Simulation summary

Pb3Sn2S2Se3(11-20) surface (space group R3m), 8.4 Å thick film / HSE (remark: doubtful: the cells may differ in a second way, such as a distortion that only some of them made, so their differences needn't come from the stated change) / calculated band gap: 1.54 eV
ZrSHCl (space group R3m), freestanding sheet, 2-layer slab / GLLB-SC / calculated band gap: 1.77 eV
YLuO3 (space group R-3) / HSE / calculated band gap: 6.02 eV
TiVRu4Ni2 (space group Cmmm) / DFT-LDA / calculated band gap: 0.00 eV
Ba2AuSe(001) surface (space group Cmcm), 11.8 Å thick film / vdW-DF3-opt2 / calculated band gap: 0.00 eV
Na2ThP2(10-11) surface (space group P-3m1), 10.1 Å thick film / HSE / calculated band gap: 1.86 eV
CaIrO4 (space group P2_1/c) / HSE12s / calculated band gap: 0.00 eV
SeO3 (space group P6_322) / vdW-DF-cx / calculated band gap: 0.00 eV
YScFe2CGe2(010) surface (space group Cm), 5.8 Å thick film / HSE03 / calculated band gap: 0.00 eV
Mo3Cr (space group P4/mmm), (110) surface, 8.7 Å film / HISS / calculated band gap: 0.00 eV
Pd4Bi4Te3Se (space group R3) / GGA-PBEsol / calculated band gap: 0.00 eV
ilmenite-type ZnTiO3 (space group R-3), (10-11) surface, 16.7 Å film / HISS / calculated band gap: 5.41 eV [lab value: bulk ZnTiO3 (R-3): band gap = 3.1 eV]
MgScGa (space group P63/mmc), (10-10) surface, 12.3 Å film / HSE / calculated band gap: 0.00 eV
SrMgSe2(10-10) surface (space group R-3m), 9.5 Å thick film / r2SCAN+SOC (remark: doubtful: the cells may differ in a second way, such as a distortion that only some of them made, so their differences needn't come from the stated change) / calculated band gap: 1.30 eV
PdZn5 (space group Cmmm) / GGA-PBEsol / calculated band gap: 0.00 eV
MnFe4(0001) surface (space group R-3m), 12.1 Å thick film / PBEsol+DMFT / calculated band gap: 0.00 eV
VNbO4 (space group I4_1/a) / GGA-PBEsol / calculated band gap: 0.00 eV
Sc4FeBi (space group C2/c) / HSE / calculated band gap: 0.00 eV
Cu3Ge (space group P63/mmc), (0001) surface, 12.5 Å film / HSE12s / calculated band gap: 0.00 eV
Y6Sb5Se (space group C2/m) / HSE / calculated band gap: 0.00 eV
TaNb2Mo5(100) surface (space group I4/mmm), 11.2 Å thick film / HSE12s / calculated band gap: 0.00 eV
Tb2Pd2In (space group P4/mbm) / WC / calculated band gap: 0.00 eV
BaIr4In6 (space group I-42m), (001) surface, 9.9 Å film / GGA-PBEsol / calculated band gap: 0.00 eV
Ti3ZnAl (space group Cmcm) / MS-PBEl / calculated band gap: 0.00 eV